Within LDA, manganese selenide (Pmc2_1) is found to have a largest single-site spin moment (m_max) of 3.737 Bohr magnetons.